Simulation summary

compound; space group; system; method; remark; E_surf [J m⁻²]; experimental value
TaW; Cmmm; (010) surface, 4.6 Å film; WC; doubtful: it includes the strain energy of another functional's geometry; 3.0; -
(110)-oriented B2 AlPd surface; Pm3̄m, cubic; thickness t = 8.6 Å; PW91; doubtful: it includes the strain energy of another functional's geometry; 1.1; -
FeB-type YNi; Pnma; (010) surface, 4.1 Å film; r²SCAN; doubtful: it includes the strain energy of another functional's geometry; 1.3; -
theta-Al2O3; C2/m; (001) surface, 11.0 Å film; rigid-ion Morse (force field); -; 2.4; Al2O3 (phase not stated): mean surface energy 0.9 J/m²
ZrCuSiAs; P4/nmm; (100) surface, 7.3 Å film; PBEsol; -; 1.8; -
alpha-cristobalite SiO2; P41212; (001) surface, 7.0 Å film; PET-OMat-S (machine-learned potential); -; 1.9; SiO2 (phase not stated): mean surface energy 0.307 J/m² (silica)
(112̄0)-oriented rhombohedral ordered Ga₀.₂Al₀.₈As surface; R3m, rhombohedral; thickness t = 6.1 Å; SevenNet-l3i5 (machine-learned potential); -; 0.7; -
(010)-oriented monoclinic ordered Ga₀.₅Al₀.₅Sb surface; Cm, monoclinic; thickness t = 6.6 Å; PET-MAD-S 1.6 (machine-learned potential); -; 0.6; -
(010)-oriented monoclinic SbPO₄ surface; P2₁/m, monoclinic; thickness t = 10.9 Å; PBE+D3; doubtful: it includes the strain energy of another functional's geometry; 0.4; -
(010)-oriented orthorhombic Ta₂O₅ surface; Cmmm, orthorhombic; thickness t = 19.5 Å; PET-OMAD-S (machine-learned potential); -; 0.8; -
(101̄0)-oriented rhombohedral MgAl surface; R3̄m, rhombohedral; thickness t = 6.2 Å; PBE; -; 0.7; -
(101̄0)-oriented rhombohedral ReRu surface; R3̄m, rhombohedral; thickness t = 5.5 Å; vdW-DF-C09; doubtful: it includes the strain energy of another functional's geometry; 3.8; -
PdSe2; Pa-3; (001) surface, 6.2 Å film; PBE; -; 0.2; -
(112̄0)-oriented rhombohedral Si₂CGe surface; R3m, rhombohedral; thickness t = 5.0 Å; PBEsol; doubtful: the cells may differ in a second way, such as a distortion that only some of them made, so their differences needn't come from the stated change; 0.8; -
(001)-oriented cubic Fe surface; Fm3̄m, cubic; thickness t = 3.4 Å; PBE; doubtful: it includes the strain energy of another functional's geometry; 2.1; Fe (Im-3m): mean surface energy 2.17 J/m²
(010)-oriented monoclinic CoNi₃Si₂ surface; P2₁/m, monoclinic; thickness t = 3.7 Å; LDA; -; 2.7; -
(100)-oriented monoclinic LuInO₃ surface; C2/m, monoclinic; thickness t = 17.5 Å; PBE; -; 1.0; -
(101̄0)-oriented anti-CdI2-type Ti₂O surface; -; thickness t = 7.7 Å; MACE-MPA-0 (machine-learned potential); -; 2.1; -
(100)-oriented tetragonal YB₄ surface; P4/mbm, tetragonal; thickness t = 10.5 Å; r²SCAN; doubtful: it includes the strain energy of another functional's geometry; 2.6; -
rock-salt HfN; Fm-3m; (001) surface, 4.5 Å film; rev-vdW-DF2; doubtful: it includes the strain energy of another functional's geometry; 1.9; -
(101)-oriented tetragonal RhPb₂ surface; I4/mcm, tetragonal; thickness t = 8.8 Å; PET-OMat-S (machine-learned potential); -; 0.5; -
(100)-oriented MnP-type NiSi surface; Pnma, orthorhombic; thickness t = 15.3 Å; LDA; doubtful: it includes the strain energy of another functional's geometry; 2.6; -
(010)-oriented monoclinic SnMgO₂ surface; P2₁/m, monoclinic; thickness t = 5.3 Å; PBEsol; -; 0.9; -
(0001)-oriented hexagonal Mo₃InTe₃ surface; P6₃/m, hexagonal; thickness t = 9.1 Å; PBEsol; -; 0.9; -
Sr2TiSnO6; P4/mbm; (100) surface, 8.5 Å film; optB88-vdW; doubtful: it includes the strain energy of another functional's geometry; 1.4; -
(100)-oriented orthorhombic TiMoSi₂ surface; Imm2, orthorhombic; thickness t = 7.7 Å; PBEsol; -; 2.3; -
(112̄0)-oriented rhombohedral ordered Mg₀.₇₅Zn₀.₂₅S surface; R3̄m, rhombohedral; thickness t = 5.5 Å; PET-OMAD-S (machine-learned potential); -; 1.0; -
(100)-oriented tetragonal LaIrSi₃ surface; I4mm, tetragonal; thickness t = 4.3 Å; MACE-MPA-0 (machine-learned potential); -; 1.2; -
(010)-oriented orthorhombic Ni₂CuAl₃ surface; Cmmm, orthorhombic; thickness t = 6.1 Å; PBEsol; -; 1.7; -
(001)-oriented B1 GaN surface; -; thickness t = 10.6 Å; r²SCAN; doubtful: it includes the strain energy of another functional's geometry; 1.1; -
(100)-oriented tetragonal WGeSi surface; I4mm, tetragonal; thickness t = 8.1 Å; PBE; doubtful: it includes the strain energy of another functional's geometry; 2.2; -
(001)-oriented orthorhombic Mg₂ZnO₃ surface; Immm, orthorhombic; thickness t = 13.6 Å; PBEsol; doubtful: it includes the strain energy of another functional's geometry; 2.2; -